{"formula": "KCdCO3F", "sg": "P-6c2", "case": "neutral O vacancy, 42-atom cell, from the pure elements", "xc": "HSE06", "remark": "doubtful: it includes the strain energy of another functional's geometry", "defect formation enthalpy ΔHf [eV]": 4.13}
{"formula": "S6 Sn1 Ti1 Zr1", "case": "neutral Sn-site vacancy in a sheet, 36-atom supercell, referenced to the pure elements", "xc": "HSE06", "remark": "doubtful: it includes the strain energy of another functional's geometry", "defect formation enthalpy ΔHf [eV]": 2.77}
{"formula": "Li7NbO6", "sg": "R3", "case": "neutral Li vacancy (site 3 of 3), 28-atom cell, from the pure elements", "xc": "LDA", "remark": "doubtful: it includes the strain energy of another functional's geometry", "defect formation enthalpy ΔHf [eV]": 4.61}
{"formula": "tetragonal La4 Pt1", "sg": "I4/m", "case": "neutral interstitial O, 25-atom supercell, referenced to the pure elements", "xc": "r2SCAN", "defect formation enthalpy ΔHf [eV]": -5.60}
{"formula": "rhombohedral Pd3 Se2 Tl2", "sg": "R-3m", "case": "neutral Pd-site vacancy, 28-atom supercell, referenced to the pure elements", "xc": "r2SCAN+SOC", "remark": "doubtful: it includes the strain energy of another functional's geometry", "defect formation enthalpy ΔHf [eV]": 0.67}
{"formula": "tetragonal CdSiAs2 (cadmium silicon arsenide)", "sg": "P-4m2", "case": "neutral Cd on the As site, 32-atom supercell, referenced to the pure elements", "xc": "PET-OMat-S (machine-learned potential)", "defect formation enthalpy ΔHf [eV]": 0.86}
{"formula": "triclinic S2 Sb6 Se4 Te3", "sg": "P1", "case": "neutral S-site vacancy (site 1 of 2), 30-atom supercell, referenced to the pure elements", "xc": "HSE06+D3(BJ)", "remark": "doubtful: it includes the strain energy of another functional's geometry", "defect formation enthalpy ΔHf [eV]": 1.88}
{"formula": "orthorhombic C1 Hf2 N5 Zr4", "sg": "Pmmm", "case": "neutral Zr-site vacancy (site 1 of 3), 48-atom supercell, referenced to the pure elements", "xc": "LDA", "remark": "doubtful: it includes the strain energy of another functional's geometry", "defect formation enthalpy ΔHf [eV]": 5.13}
{"formula": "tetragonal Ni1 Pd1 Zn5", "sg": "P4/mmm", "case": "neutral Ni on the Zn site (14-fold site), 28-atom supercell, referenced to the pure elements", "xc": "HSE06", "remark": "doubtful: it includes the strain energy of another functional's geometry", "defect formation enthalpy ΔHf [eV]": -0.37}
{"formula": "GaBP2", "sg": "P-4m2", "case": "neutral H interstitial, 32-atom cell, from the pure elements", "xc": "HSE06", "remark": "doubtful: it includes the strain energy of another functional's geometry", "defect formation enthalpy ΔHf [eV]": 1.40}
{"formula": "tetragonal Ba2 O6 Ru1 Ti1", "sg": "I4/mmm", "case": "neutral Ba-site vacancy, 30-atom supercell, referenced to the pure elements", "xc": "MACE-MPA-0 (machine-learned potential)", "defect formation enthalpy ΔHf [eV]": 6.09}
{"formula": "monoclinic Bi1 In2 La1 Se4", "sg": "P2/m", "case": "neutral Se-site vacancy (next to 2 Bi, 3 In and 1 La), 32-atom supercell, referenced to the pure elements", "xc": "PBEsol", "defect formation enthalpy ΔHf [eV]": 2.01}
{"formula": "LaCrP2O8", "sg": "P-3", "case": "neutral O vacancy (3-fold site), 36-atom cell, from the pure elements", "xc": "HSE06", "remark": "doubtful: it includes the strain energy of another functional's geometry", "defect formation enthalpy ΔHf [eV]": 4.47}
{"formula": "tetragonal In2 Pd1", "sg": "I4/mcm", "case": "neutral interstitial N, indium-rich, 24 atoms/cell", "xc": "HSE06", "remark": "doubtful: it includes the strain energy of another functional's geometry", "defect formation enthalpy ΔHf [eV]": 1.79}
{"formula": "orthorhombic Ag2 S1 Te1", "sg": "Cmc21", "case": "neutral Ag-site vacancy (next to 2 S), 32-atom supercell, referenced to the pure elements", "xc": "r2SCAN+D4", "remark": "doubtful: it includes the strain energy of another functional's geometry", "defect formation enthalpy ΔHf [eV]": 0.16}
{"formula": "monoclinic As1 Cu1 O4", "sg": "C2/c", "case": "neutral Cu-site vacancy, 36-atom supercell, referenced to the pure elements", "xc": "HSE06", "defect formation enthalpy ΔHf [eV]": 6.90}
{"formula": "tetragonal Mo1 Nb1 O4", "sg": "I-4m2", "case": "neutral Mo on the Nb site, 30-atom supercell, referenced to the pure elements", "xc": "PBEsol", "defect formation enthalpy ΔHf [eV]": 2.27}
{"formula": "Ge6 Se8 Sn1", "case": "neutral Sn on the Se site (next to 2 Ge and 1 Sn) in a sheet, 30-atom supercell, referenced to the pure elements", "xc": "HSE06", "remark": "doubtful: it includes the strain energy of another functional's geometry", "defect formation enthalpy ΔHf [eV]": 1.56}
{"formula": "trigonal Cd2 S1 Te1", "sg": "P3m1", "case": "neutral Te-site vacancy (site 2 of 3), 36-atom supercell, referenced to the pure elements", "xc": "MS2", "remark": "doubtful: it includes the strain energy of another functional's geometry", "defect formation enthalpy ΔHf [eV]": 2.22}
{"formula": "tetragonal Pd1 Rh3 Y4", "sg": "P4/mmm", "case": "neutral Rh-site vacancy (site 1 of 3), 32-atom supercell, referenced to the pure elements", "xc": "rev-vdW-DF2", "remark": "doubtful: it includes the strain energy of another functional's geometry", "defect formation enthalpy ΔHf [eV]": 1.60}
{"formula": "Pb3Ti2SnO9", "sg": "Pmm2", "case": "neutral Ti vacancy, 30-atom cell, from the pure elements", "xc": "r2SCAN+rVV10", "remark": "doubtful: it includes the strain energy of another functional's geometry", "defect formation enthalpy ΔHf [eV]": 14.23}
{"formula": "cubic Al2 Cu1 Ir1", "sg": "Fm-3m", "case": "neutral Cu on the Al site, 32-atom supercell, referenced to the pure elements", "xc": "PET-OMat-S (machine-learned potential)", "defect formation enthalpy ΔHf [eV]": 0.85}
{"formula": "hexagonal Ca3 S1 Te2", "sg": "P63/mmc", "case": "neutral S-site vacancy, 36-atom supercell, referenced to the pure elements", "xc": "HSE06", "defect formation enthalpy ΔHf [eV]": 5.01}
{"formula": "IrAu2Zn5", "sg": "C2/m", "case": "neutral Ir-on-Zn antisite (next to 4 Au, 2 Ir and 6 Zn), 32-atom cell, from the pure elements", "xc": "PBEsol", "remark": "doubtful", "defect formation enthalpy ΔHf [eV]": 0.85}
{"formula": "KFeMo2O8", "sg": "P-3m1", "case": "neutral O vacancy (1-fold site), 36-atom cell, from the pure elements", "xc": "r2SCAN", "defect formation enthalpy ΔHf [eV]": 4.45}
{"formula": "monoclinic Pb3 Se4 Sn2 Te1", "sg": "Cm", "case": "neutral Pb-site vacancy (site 3 of 3), 30-atom supercell, referenced to the pure elements", "xc": "PBEsol", "remark": "doubtful", "defect formation enthalpy ΔHf [eV]": 1.18}
{"formula": "orthorhombic Co1 P1 Te1", "sg": "Pmn21", "case": "neutral P-site vacancy, 24-atom supercell, referenced to the pure elements", "xc": "r2SCAN+rVV10", "remark": "doubtful: it includes the strain energy of another functional's geometry", "defect formation enthalpy ΔHf [eV]": 2.49}
{"formula": "monoclinic Al2 Mg1 Pd1 Pt2 Zr3", "sg": "Cm", "case": "neutral Mg on the Pt site, 27-atom supercell, referenced to the pure elements", "xc": "r2SCAN+SOC", "remark": "doubtful: it includes the strain energy of another functional's geometry", "defect formation enthalpy ΔHf [eV]": 3.15}
{"formula": "orthorhombic Ge2 Si3 Sn5", "sg": "Imm2", "case": "neutral Ge-site vacancy (site 2 of 2), 30-atom supercell, referenced to the pure elements", "xc": "HSE06", "remark": "doubtful: it includes the strain energy of another functional's geometry", "defect formation enthalpy ΔHf [eV]": 2.36}
{"formula": "monoclinic I4 In2 K1 Na1", "sg": "P2/m", "case": "neutral In on the Na site, 32-atom supercell, referenced to the pure elements", "xc": "HSE06", "defect formation enthalpy ΔHf [eV]": 1.67}
{"formula": "orthorhombic AgCuS (silver copper sulfide)", "sg": "Cmcm", "case": "neutral Ag-site vacancy, 24-atom supercell, referenced to the pure elements", "xc": "r2SCAN", "defect formation enthalpy ΔHf [eV]": -0.07}
{"formula": "orthorhombic Al3 Cu1 Rh4", "sg": "Pmmm", "case": "neutral Cu on the Rh site (next to 4 Al and 4 Cu), 32-atom supercell, referenced to the pure elements", "xc": "PBEsol", "defect formation enthalpy ΔHf [eV]": 0.71}